Calculated properties

| crystal | system | functional | remark | result |
|---|---|---|---|---|
| slab of Si<sub>0.5</sub>Ge<sub>0.5</sub>(100)-(2×1) with one Cl at each end of every surface dimer | recoil ejection of Cl from the surface, individual trajectory of chlorine recoiling perpendicularly outward from the very top of the slab, initial kinetic energy 4.012 eV, 1 Cl–Ge bond to the surface, 0 K, 1.22 nm² cell | r2SCAN molecular dynamics | - | rise of the Cl (at 13.2 fs) 0.58 Å; rise of the Cl (at 25.19 fs) 1.02 Å; rise of the Cl (at 43.29 fs) 1.55 Å; rise of the Cl (at 66.33 fs) 2.05 Å; rise of the Cl (at 94.15 fs) 2.53 Å |
| Si(100)-(2×1), with one H on each dimer atom, then modified (added HCl: 3.4 per nm²) | recoil ejection of Cl from the surface, kick along the outward normal to the Cl atom, which has 1 Cl-Si bond to the surface and is outermost, 1.18 nm² cell at 0 K, one trajectory after a recoil of 4.685 eV | r2SCAN molecular dynamics | - | rise of the Cl (at 10.31 fs) 0.51 Å; rise of the Cl (at 22.53 fs) 1.04 Å; rise of the Cl (at 37.93 fs) 1.56 Å; rise of the Cl (at 59.93 fs) 2.00 Å; rise of the Cl (at 136.93 fs) 2.50 Å |
| α-cristobalite SiO2(101) with 4.9 single silanols per nm², then modified (added HCl: 0.6 per nm²) | recoil ejection of Cl from the surface, single recoil event of 6.793 eV, Cl knocked outward at 0° to the surface normal, starting 1.59 Å below the highest atom, 1 Cl-Si bond to the substrate, 1.63 nm² supercell at 0 K | r2SCAN molecular dynamics | - | rise of the Cl (at 8.79 fs) 0.52 Å; rise of the Cl (at 19.29 fs) 1.05 Å; rise of the Cl (at 31.29 fs) 1.55 Å; rise of the Cl (at 44.79 fs) 2.02 Å; rise of the Cl (at 61.29 fs) 2.52 Å; rise of the Cl (at 80.79 fs) 3.02 Å |
| β-Si3N4(0001) with 6.0 NH2 and 6.0 NH per nm², then modified (added HCl: 0.7 per nm²) | recoil ejection of Cl from the surface, kick along the outward normal to the Cl atom, which has no covalent bonds to the surface and is outermost, 1.50 nm² cell at 0 K, one trajectory after a recoil of 5.736 eV | r2SCAN molecular dynamics | - | rise of the Cl (at 10.3 fs) 0.57 Å; rise of the Cl (at 19.3 fs) 1.06 Å; rise of the Cl (at 28.3 fs) 1.52 Å; rise of the Cl (at 38.8 fs) 2.04 Å; rise of the Cl (at 49.3 fs) 2.53 Å |
| initially bare TiN(100), then modified (added Cl: 11.2 per nm²) | recoil ejection of Cl from the surface, kick along the outward normal to the Cl atom, which has 1 Cl-Ti bond to the surface and is outermost, 0.71 nm² cell at 0 K, one trajectory after a recoil of 3.312 eV | r2SCAN molecular dynamics | the fragment may still share charge with the slab where its flight was stopped | rise of the Cl (at 14.25 fs) 0.57 Å; rise of the Cl (at 27.6 fs) 1.01 Å; rise of the Cl (at 47.24 fs) 1.51 Å; rise of the Cl (at 72.51 fs) 2.03 Å |
| (111) face of germanium with one chlorine atom bonded to each outermost atom | recoil ejection of Cl from the surface, individual trajectory of chlorine recoiling perpendicularly outward from the very top of the slab, initial kinetic energy 3.943 eV, 1 Cl–Ge bond to the surface, 0 K, 1.25 nm² cell | r2SCAN molecular dynamics | - | rise of the Cl (at 13.38 fs) 0.58 Å; rise of the Cl (at 25.88 fs) 1.02 Å; rise of the Cl (at 45.57 fs) 1.55 Å; rise of the Cl (at 71.47 fs) 2.05 Å; rise of the Cl (at 102.73 fs) 2.54 Å |